First-principles data

| Formula | Symmetry | Case | Theory | Remark | Result |
|---|---|---|---|---|---|
| gaseous TaCl5(NMe3) | - | name: pentachloro(trimethylamine)tantalum | G0W0@ωB97X-D3(BJ)//ωB97X-D3(BJ) | not checked against measurements | binding energy of occupied level 1 (counted from the highest, with levels of like energy grouped) 10.6 eV; binding energy of occupied level 2 (counted from the highest, with levels of like energy grouped) 11.1 eV; binding energy of occupied level 3 (counted from the highest, with levels of like energy grouped) 11.2 eV; binding energy of occupied level 4 (counted from the highest, with levels of like energy grouped) 11.3 eV; binding energy of occupied level 5 (counted from the highest, with levels of like energy grouped) 11.3 eV; binding energy of occupied level 6 (counted from the highest, with levels of like energy grouped) 12.1 eV |
| reaction NO* → N* + O* on Si/Ti-terminated C54-TiSi2(131) (axes a < b < c) | - | - | harmonic transition-state theory on rev-vdW-DF2 | this method missed its lab check on barriers | log10 of the forward rate constant in s⁻¹ (200 °C) 9.4; log10 of the forward rate constant in s⁻¹ (300 °C) 10.1; log10 of the forward rate constant in s⁻¹ (400 °C) 10.6; log10 of the backward rate constant in s⁻¹ (300 °C, per site at unit coverages) -17.5 |
| amorphous Al3O3N | - | reaction Al-O + HBr → Al-Br + H-O of one molecule with one Al-O bond, at one 1.93 Å bond picked for a low product, with the attacked Al bonded to 5 O, and the leaving O to 3 Al at angles of 113° and 124° to the bond, in the product | r2SCAN+rVV10 | a learned potential made the glass; other bonds change too; the molecule falls apart with no barrier | Bader charge of the attacked Al 2.49 e; Bader charge of the leaving O -1.50 e; Bader charge of the molecule's Br -0.80 e; Bader charge of the transferred H 0.63 e |
| 4H-SiC (11-20), clean | - | surface C atom (bonded to 3 Si, and to Hf of the adsorbate; level with the adsorbate-free surface's top heavy atom) beside intact adsorbed Hf(NMe2)4, coverage 0.93 per nm² | r2SCAN+rVV10 | partly dissociated, with a bond stretched by over 18% | shortest bond length C-Si 1.82 Å; longest bond length C-Si 1.90 Å; bond length C-Hf (to the adsorbate) 2.18 Å |
| TaB2 | P6/mmm | Re migration by the vacancy mechanism, on Ta's site, paired with a vacancy of Ta | RPBE on r2SCAN geometries | not checked against measurements | solute-vacancy binding energy (positive if they attract) 0.03 eV |
| amorphous InGaO_x (In/Ga = 2/1) | - | O atom (bonded to 2 In and 2 Ga; 3.30 Å from the defect) at interstitial H (charge +1; as a hydroxyl; nearest metals In at 2.3 Å, Ga at 2.4 Å, Ga at 2.7 Å, In at 3.0 Å and In at 3.2 Å) | r²SCAN | not checked against measurements; a learned potential made the glass; without the cell's charged background, about 0.2 eV higher per unit of positive charge; with the core hole its sign may differ | initial-state O 1s binding-energy shift (relative to its element's mean in the defect-free film) 0.69 eV; initial-state O 1s binding-energy shift (relative to the same atom without the defect) 0.41 eV |
| amorphous Si2N2O surface bearing 1.7 NH2 groups, 3.4 OH groups and 3.4 NH groups per square nanometer | - | etch step (*NH)2(*O)Si(OH) + HF(g) + NH3(g) → (*NH)(*O)SiF(OH) + *NH2 + NH3(g) (HF breaking the Si-N back bond, with NH3 as the proton's relay), at the Si that starts bonded to O at 1.62, O at 1.66, N at 1.70 and N at 1.73 Å, whose 1.73 Å bond breaks, 1.18 nm² cell | r2SCAN+rVV10 | one patch of a glass that a learned potential made; one site of one small amorphous model; the surface is metastable, as it has a lower form | zero-point correction to the transition-state energy (relative to the separated reactants) 0.25 eV |
| fluorinated monoclinic HfO2(-111) surface (18.3 F/nm²) | - | B atom (bonded to 3 F, and to F of the surface) of intact adsorbed BF3, coverage 0.76 per nm² | r2SCAN ΔSCF on r2SCAN+rVV10 geometries | its lab check passed, but had no case like this; the surface is metastable, as it has a lower form; a bond of the surface opens | core-level B 1s binding energy (from the vacuum level of the adsorbate-free surface, calibrated to one measured line) 201.57 eV |
| diamond cubic Si | Fd-3m | B on Si's site next to interstitial Cr, net spin 4 μB at charge +1 and 5 μB at charge 0 | r2SCAN + one-dimensional multiphonon theory with HSE06 coupling | one charge would lose its carrier to a band; such values missed their lab check badly, and real capture can be far faster | direct multiphonon capture cross-section at 300 K (hole capture at charge 0) 7.4e-17 cm² |
| Co(CH3N(CH2)CH2CH2N(CH3)CH3) adsorbed on Al/Co-terminated CoAl(110) precovered with 5.5 AlCl per nm² | - | 0.91 nm² cell | rev-vdW-DF2 | an adsorbed state may be short-lived | shortest bond from adsorbate Co to surface Al 2.52 Å; shortest bond from adsorbate C to surface Co 2.01 Å; shortest bond from adsorbate H to surface Co 1.72 Å; longest Co-N bond length within the adsorbate 2.20 Å; longest C-N bond length within the adsorbate 1.50 Å; C-H bond length within the adsorbate 1.15 Å |
| amorphous In-Zn oxide (In:Zn = 1:3) | - | Zn atom (neighbours O at 1.89, 1.95, 1.97 and 2.00 Å; nearest metal Zn at 2.77 Å), defect-free, quenched sample 5 | HSE06 ΔSCF on r2SCAN geometries | not checked against measurements; a learned potential made the glass | core-level Zn 2p binding-energy shift (relative to its element's mean in the defect-free film) -0.03 eV |
| antipolar o-Hf0.5Zr0.5O2 (Pbca) with 9.38% of cation sites occupied by Al and 9.38% by V | - | stress-free, one quasi-random Hf13Zr13Al3V3O64 cell | r²SCAN | not checked against measurements | computed band gap (counting any defect levels) 2.08 eV |
| TiN(001)/a-HfO2/a-SiO2/TiN(001) with 1.7 nm⁻² of excess O | - | N atom (bonded to 6 Ti at 2.09 to 2.17 Å; 2.9 Å from the defect's centre; 2.1 Å into the electrode from the electrode's outer plane against the amorphous HfO2) at O on N's site (in the electrode's outer plane against the amorphous HfO2) in a stack | r²SCAN | one small model of the interface; the stack has a lower, rebuilt form | Bader charge of N (ground state) -1.83 e |
| monoclinic gallium(III) oxide | - | Fe atom occupying a Ga lattice site neighboring an Al atom occupying a Ga lattice site (Fe_Ga–Al_Ga), charge 0, spin 5/2, on the Ga site with 6 O at a mean 2.00 Å and the Ga site with 6 O at a mean 2.00 Å, about C1 symmetry, nucleus: Fe with 6 O at 1.96 to 2.14 Å, part of the defect and with the most spin | HSE06 | transition-metal guests' couplings missed their lab check; the orbital term is left out, and may be large | principal ⁵⁷Fe hyperfine value (smallest in size) -20.5 MHz; principal ⁵⁷Fe hyperfine value (middle in size) -20.8 MHz; principal ⁵⁷Fe hyperfine value (largest in size) -20.8 MHz; core-polarization part of the isotropic ⁵⁷Fe hyperfine coupling -30.0 MHz |
| wurtzite AlN | P63mc | B on Al's site next to interstitial H, charge 0, spin 1/2, about Cs symmetry, nucleus: N with 1 B at 1.60 Å and 3 Al at 1.92 to 1.93 Å, 1.6 Å from the atom with the most spin, mean of 2 alike | r2SCAN on HSE06 geometries | this charge is never the stable one; in a test radical the isotropic part was over 25% off the all-electron value | isotropic ¹⁴N hyperfine coupling a 11.8 MHz; axial ¹⁴N hyperfine coupling b (A∥ = a + 2b) 2.52 MHz |
| Ga vacancy near the interface of SiO2 on polar Al0.25Ga0.75N | - | 3.9 Å into the Al0.25Ga0.75N from interface 2, the N face, (000-1), of Al0.25Ga0.75N against SiO2, at a site bonded to 4 N | HSE06 | one site in one model; a metastable level; the defect moves or rebonds away from this site; a broken-symmetry spin state; this method missed its lab check; includes rebonding | vertical level above valence band of Al0.25Ga0.75N (charge +2 to +1) 2.91 eV; relaxation energy after the vertical transition (charge +2 to +1) 0.92 eV; mass-weighted displacement ΔQ between the charge states (+2/+1) 11.6 amu^½ Å |
| amorphous GaZnO_x (Ga/Zn = 1/2) | - | O atom (bonded to 2 Ga and 1 Zn; 2.85 Å from the defect) at interstitial H (charge -1; as H on metal; nearest metals Zn at 1.7 Å, Ga at 1.8 Å, Ga at 2.7 Å, Zn at 2.8 Å and Zn at 3.0 Å) | LAK on r2SCAN geometries | such values missed their lab check; a learned potential made the glass; usually not the lowest form at this charge; includes a lasting rearrangement of the glass | quadrupole coupling C_Q of ¹⁷O 5.58 MHz |
| ferroelectric orthorhombic (Pca2_1) Hf0.5Zr0.5O2(001) sandwiched between short-circuited Nb(001) electrodes | - | 8 cation planes thick, ordered alloy, bcc Nb strained to fit the film, abrupt single-domain model, polarization counted from cubic fluorite | r2SCAN+rVV10 | not checked against measurements | lower principal strain of the electrode to fit the film (positive if tensile) -3.4 %; higher principal strain of the electrode to fit the film (positive if tensile) 0.7 % |
| a-InGaZnO (In:Ga:Zn = 2:3:1) | - | O atom (bonded to 3 Ga; 3.05 Å from the defect) at an O vacancy with one H 2.9 Å away (charge -1; as H on metal; the missing O was bonded to 1 In and 2 Ga; the metals nearest to the vacant site are Ga at 1.4 Å, Ga at 1.6 Å, In at 2.2 Å, Ga at 2.8 Å and Ga at 3.5 Å) | r²SCAN | not checked against measurements; a learned potential made the glass; metals trap two of the electrons, and in HSE06 such forms are almost never as stable as charge +1; without the cell's charged background, about 0.2 eV higher per unit of positive charge; with the core hole its sign may differ | initial-state O 1s binding-energy shift (relative to its element's mean in the defect-free film) 0.51 eV; initial-state O 1s binding-energy shift (relative to the same atom without the defect) -0.34 eV |
| polar Pca2₁ ZrO2 with cation-site Sc and anion-site Cl fractions of 6.25% and 3.12% respectively | - | stress-free, one quasi-random Zr30Sc2O62Cl2 cell, uniform polarization reversal through the tetragonal structure | r²SCAN | the same calculation in r2SCAN+rVV10 missed its lab check; real films switch at far lower fields | intrinsic coercive field from the path's steepest slope (forward) 10.3 MV/cm; intrinsic coercive field from the path's steepest slope (backward) 8.3 MV/cm |
| HfSiO4 | I41/amd | La on Hf's site next to La on Hf's site, charge 0, spin 1, about C1 symmetry, nucleus: Hf with 8 O at 2.03 to 2.30 Å, 2.09 Å from the atom with the most spin | PBEsol on HSE06 geometries | the defect's images may have set the spin's place; the isotropic part lacks core polarization | isotropic ¹⁷⁷Hf hyperfine coupling a -6.19 MHz; axial ¹⁷⁷Hf hyperfine coupling b (A∥ = a + 2b) -0.21 MHz |
| non-crystalline Al2O3 | - | one triplet O2 molecule, at one cell's bottleneck, centred 1.63 Å from the nearest atom of the undisturbed glass, closest contact O to Al 2.02 Å | r2SCAN on r2SCAN+rVV10 geometries | not checked against measurements; a learned potential made the glass; bonds of the glass change; the search can miss sites where the gas takes an electron or reacts; for the intact gas, which may also react with the glass; what the saddle joins is unconfirmed; the gas is partly an ion, which semilocal DFT favours; some of the gas's spin passes to the glass; the barrier is only a lower bound for its path; a lower path may be missing; the top is approximate, as no saddle converged | barrier to permeation (highest point of the easiest path through the glass, relative to the free gas) 4.64 eV; barrier to diffusion (highest point of the easiest path through the glass, relative to the lowest site) 3.94 eV |
| hydroxylated, reconstructed tetragonal SrTiO3(001) with a SrO termination, twofold Sr-bridging OH and lattice OH, after adsorbing 1.7 HF per nm² | - | 1.21 nm² cell | r2SCAN+rVV10 | - | mean Bader charge before the modification (surface Sr bonded to 1 F of the added atoms) 1.63 e; mean Bader charge after the modification (surface Sr bonded to 1 F of the added atoms) 1.65 e; mean length of the intact back bonds to O before the modification (surface Sr bonded to 1 F of the added atoms) 2.601 Å; mean length of the intact back bonds to O after the modification (surface Sr bonded to 1 F of the added atoms) 2.698 Å |
| isolated Ir adatom on Pt(111) under 1.5% biaxial compressive strain | - | - | transition-state theory on RPBE with r2SCAN+rVV10's prefactor | not checked against measurements | rate per path of hopping in the easiest direction (25 °C) 5.6e+07 s⁻¹; rate per path of hopping in the easiest direction (100 °C) 4.7e+08 s⁻¹; rate per path of hopping in the easiest direction (250 °C) 5.2e+09 s⁻¹; rate per path of hopping in the easiest direction (400 °C) 2e+10 s⁻¹ |